Calculated properties

AuNi3In2 in P-6m2, No. 187 by MACE-MPA-0 (machine-learned potential) → minimum optical phonon frequency ω_min at the Γ point (imaginary modes negative) -60.54 1/cm
GaAlO3 in R3m, No. 160 by PBE → V/N 9.9 A^3/atom
TaTe2, free-standing 2D crystal by PBEsol → density of states N(E) averaged over approximately EF ± 0.2 eV 0.678 states/eV per atom
Ni2MnGa in I4/mmm, No. 139, +3% [100] uniaxial strain by PBEsol → c lattice constant 6.490 Å, mass density 8.594 g cm⁻³, ⟨dNN⟩ 2.477 Å, shortest Ni–neighbor distance in the first coordination shell 2.475 Å, distance from Ni to its farthest first-shell neighbor 2.685 Å, average lateral strain -1.039 %; vs observed: unstrained Ni2MnGa (Fm-3m): density = 8.13 g/cm³ (single crystal); unstrained Ni2MnGa (non-modulated tetragonal martensite, I4/mmm): a = 3.852, c = 6.58 Å
Hf2ZrGeO8 in Cm, No. 8 by PBE0 → calculated smallest valence-to-conduction band gap at the same k-point 6.321 eV
LuYO3 in P3m1, No. 156, -1% [11-20] uniaxial strain by PET-OMat-S (machine-learned potential) → V/N 13.2 A^3/atom
2H-MoS2 in P63/mmc, at 0.5 GPa by HSE06@PBE → calculated band gap 1.34 eV
Co6ZnGeC2 in P4/mmm, No. 123, biaxially strained by +0.8% in the (001) plane by r2SCAN (remark: doubtful) → density of states N(E) averaged over approximately EF ± 0.2 eV 0.604 states/eV per atom
VAl5 in R-3c by r2SCAN (remark: doubtful: it includes the strain energy of another functional's geometry) → E_form -0.19 eV/atom
NiAs-type PtSn in P63/mmc, -1% uniaxial strain along [11-20] by MACE-MPA-0 (machine-learned potential) (remark: without LO-TO splitting) → highest optical phonon frequency at Γ 162 1/cm
YSc2Ga2N5 in R-3m, No. 166, lattice fixed to that of YSc2In2N5 by PBEsol → calculated smallest valence-to-conduction band gap at the same k-point 1.604 eV
tetragonal LiInO2, biaxially strained by -2.4% in the (001) plane by PBEsol → electron effective mass m* 0.27 m₀
rock-salt HoN by PBEsol → lattice parameter a 4.780 Å, mass density 10.88 g cm⁻³, ⟨dNN⟩ 2.390 Å; vs observed: a = 4.874 Å (NaCl type), density = 10.26 g/cm³ (cubic, theoretical)
NiAu2O4 in I4_1/a, No. 88 by r2SCAN (remark: doubtful) → density of states N(E) averaged over approximately EF ± 0.4 eV 0.331 states/eV per atom
Zn5S3SeTe in Imm2, -1% biaxial strain in the (001) plane by WC (remark: doubtful) → hole conductivity effective mass (directional harmonic mean) 0.460 m₀
GeSSe in P-3m1, No. 164 by PBE+D3(BJ) → compression modulus 40 GPa
TaMoIr3Co3 in Amm2, No. 38, biaxially strained by +0.75% in the (010) plane by PBEsol → V/N 13.2 A^3/atom
Na2HPO4 in P21, +0.5% uniaxial strain along [010] by r2SCAN → distance from Na to its farthest first-shell neighbor 2.773 Å
InGa3Al2N6 in Cm, -2% biaxial strain in the (001) plane by PBE → lattice parameter a 11.73 Å, length of lattice vector b 3.174 Å, c lattice constant 7.817 Å, mass density 5.450 g cm⁻³, ⟨dNN⟩ 1.928 Å, shortest Ga–neighbor distance in the first coordination shell 1.918 Å
ordered TiS1.5Se0.5 in P3m1, No. 156, lattice fixed to that of Mo2S3Se by PBE+rVV10L → density of states N(E) averaged over approximately EF ± 0.2 eV 0.376 states/eV per atom
3C-SiC by PBEsol → static dielectric constant ε0 10.4; vs observed: static permittivity = 9.7 (3C, 298 K)
Mg5Au in R32, No. 155 by EAM (force field) → V/N 21.3 A^3/atom
CsCl-type LiHg by PET-MAD-S 1.6 (machine-learned potential) → polycrystalline longitudinal sound velocity 2.346 km s⁻¹, speed of sound (shear waves, polycrystal) 1.152 km s⁻¹, θD^el 147.2 K
Bi2SSe2, free-standing 2D crystal by HSEsol → ionization potential (IP) 6.55 eV